Crystal & Space group & Case & Method & Remark & Result \\
\hline
bare β-Si3N4(0001) & - & surface Si atom (bonded to 3 N, and to N of the adsorbate; 0.3 Å below the adsorbate-free surface's top heavy atom) beside intact adsorbed pyridine, coverage 0.67 per nm² & r2SCAN on r2SCAN+rVV10 geometries & the surface is metastable, as it has a lower form & net Bader charge of the silicon atom in the ground state 3.04 e; q$_{Bader}$(Si) with the core hole (hole charge included) 2.93 e \\
α-quartz SiO2 & P3221 & As on Si's site next to a vacancy of O, charge -1 & r²SCAN & - & atoms-in-molecules (AIM) charge of one silicon atom 3.3 Å from the defect's center 3.22 e; atoms-in-molecules (AIM) charge of one oxygen atom 3.3 Å from the defect's center -1.62 e; 2-atom average of the O net atomic charge (Bader) at 3.4 Å from the defect center -1.62 e; atoms-in-molecules (AIM) charge of one oxygen atom 3.5 Å from the defect's center -1.62 e; atoms-in-molecules (AIM) charge of one silicon atom 3.6 Å from the defect's center 3.22 e; atoms-in-molecules (AIM) charge of one oxygen atom 3.7 Å from the defect's center -1.62 e \\
H/Si(100)-(2×1) (1 ML, one H per dimer atom) & - & surface Si atom (bonded to 3 Si, and to In of the adsorbate; 1.2 Å below the adsorbate-free surface's top heavy atom; one of 2 alike) beside reacted InMe3 (split into CH3In (on Si) and 2 × CH3 (on Si)), areal coverage of 0.85 per square nanometer & r2SCAN on r2SCAN+rVV10 geometries & other products may be lower & net Bader charge of the silicon atom in the ground state -0.12 e; q$_{Bader}$(Si) with the core hole (hole charge included) -1.36 e \\